Simulation summary

The etch step (*O)3Si(SH) + HCl(g) → (*O)3SiCl + H2S(g) (HCl replacing SH) on low-cristobalite SiO2(101) carrying 4.9 single silanol (≡Si–OH) sites per nm² (1.63 nm² supercell) was studied in HSE06-D3(BJ)//r2SCAN+rVV10 with a ωB97M-V cluster correction (remark: not checked against measurements), where its adsorption energy ΔE_ads of the unreacted species (more negative = more strongly bound) equals -0.44 eV.